Computed values

With evGW0@r²SCAN, we obtain for rhombohedral K3PS3 in R3m, no. 160 a computed bandgap of 4.9 eV.
With DFT (PBEsol), we obtain for rutile SnO2 in P42/mnm, no. 136 ((100)-plane biaxial strain: +1.5%, cell clamped out of plane) a computed smallest direct gap of 0.542 eV. As measured, SnO2 (P42/mnm) has a band gap of 3.5 eV (n-type electrode).
With PET-OMAD-S+D3(BJ) (machine-learned potential), we obtain for orthorhombic Hg2CdSe2Te in Cmc21, no. 36 a minimum optical phonon frequency ω_min at the Γ point (imaginary modes negative) of 14.86 cm⁻¹.
Calculations on GeSiC2 in R3m with WC yield a computed smallest direct gap of 2.044 eV.
Calculations on monoclinic MgSr5O6 in C2/m, no. 12 (biaxially strained by +1% in the (100) plane) with r²SCAN+D3(BJ)-ATM yield an elastic strain energy of 1.919 meV per atom and a direction-averaged in-plane stress σ_ip (positive for tension) of 1.926 GPa.
With DFT (LDA), we obtain for tetragonal Zn2YGe in P4/mmm, no. 123 (biaxially strained by +0.8% in the (001) plane) a volume per atom of 18 Å^3/atom.
With r²SCAN+D3(BJ), we obtain for monoclinic RhBiI6 in C2, no. 5 (-1.5% strain applied along the [100] axis) a length of lattice vector a of 7.198 Å, a b-axis lattice constant of 12.72 Å, a cell length c of 7.127 Å, a mass per unit volume of 5.783 g/cm³, an average nearest-neighbor distance ⟨d_NN⟩ of 2.742 Å and a shortest I–X distance (X in the first shell) of 2.690 Å.
Calculations on tetragonal Ir2EuGe2 in I4/mmm, no. 139 (at the lattice parameters of CaIr2Ge2) with DFT (r2SCAN) yield a density of electronic states g(E) within roughly 0.2 eV on either side of the Fermi level of 0.598 states/eV per atom, a spin polarisation in the vicinity of the Fermi level of 54.46 % and a largest local magnetic moment (spin contribution) of 6.791 μB.
Calculations on rhombohedral PbSrNa2Cl6 in R3, no. 146 (at the lattice parameters of Na2SrPbBr6) with hybrid DFT (HSE06) yield a computed bandgap of 5.4 eV.
Calculations on rhombohedral Zr2SrBaO6 in R3, no. 146 with rigid-ion Morse (force field) yield a G_H of 44.59 GPa, a Young's modulus (Voigt–Reuss–Hill average) of 117.6 GPa, a highest Γ-point phonon frequency of the simulation cell of 757.0 cm⁻¹, a mixing energy relative to SrZrO3 and BaZrO3 in the R-3 structure of 2.926 meV per atom, a Poisson's ratio (Hill) of 0.319 and a longitudinal wave velocity of the polycrystalline aggregate of 5.687 km/s.
Calculations on tetragonal ZnAuAg2Ba in I4mm, no. 107 with vdW-DF-cx yield a density of electronic states g(E) within roughly 0.2 eV on either side of the Fermi level of 0.389 states/eV per atom.
With WC, we obtain for tetragonal ordered Mg0.4Zn0.6Se in I-4m2, no. 119 a m_e* of 0.13 m_0.
With DFT (PBEsol), we obtain for AgHg2GaS4 in I-42m a minimum optical phonon frequency ω_min at the Γ point (imaginary modes negative) of 28.00 cm⁻¹.
Calculations on trigonal Na2K3RbAs2 in P3m1, no. 156 with hybrid DFT (HSE06) yield a heat of formation of -0.4 eV/atom.
With DFT (PBEsol), we obtain for cubic AlNiSb in F-43m, no. 216 (remark: without LO-TO splitting) a highest-frequency Γ mode without LO–TO splitting of 243 cm⁻¹.
With PET-OMat-S (machine-learned potential), we obtain for hexagonal MoTiCAs in P-6m2, no. 187 a heat of formation of -0.6 eV/atom.
Calculations on cubic WV4Zr in F-43m, no. 216 (at p = 3 GPa) with OFR2 yield a volume per atom of 15 Å^3/atom.
With AM05, we obtain for WMoPt2 in I4/mmm a density of electronic states g(E) within roughly 0.2 eV on either side of the Fermi level of 0.766 states/eV per atom and an average v_F of 3.888 10⁵ m/s.
With DFT (LDA), we obtain for orthorhombic ordered Hf0.25Zr0.75 in Pmm2, no. 25 a density of electronic states g(E) within roughly 0.2 eV on either side of the Fermi level of 1.070 states/eV per atom.
Calculations on orthorhombic SnSe in Fmm2, no. 42 (at p = 3 GPa) with vdW-DF3-opt2 yield a density of electronic states g(E) within roughly 0.2 eV on either side of the Fermi level of 0.201 states/eV per atom and an average v_F of 5.298 10⁵ m/s.
With MACE-MPA-0 (machine-learned potential), we obtain for tetragonal Ac2MgO4 in I4/mmm, no. 139 a heat of formation of -3.3 eV/atom.
Calculations on anti-ReO3 Cu3N (biaxially strained by +1.6% in the (110) plane) with MACE-MPA-0 (machine-learned potential) yield a minimum optical phonon frequency ω_min at the Γ point (imaginary modes negative) of 84.69 cm⁻¹.
Calculations on Ba3As2P4N8O6 in P-1 with TM yield a computed bandgap of 3.7 eV.
With DFT (PBEsol), we obtain for tetragonal AgLaCa2F8 in I4/mmm, no. 139 a C33 of 151.1 GPa, a C44 of 27.24 GPa, a Poisson's ratio (Hill) of 0.335, a longitudinal wave velocity of the polycrystalline aggregate of 5.127 km/s, a transverse sound velocity v_t of the polycrystalline aggregate of 2.557 km/s and a θ_D from elastic constants of 350.9 K.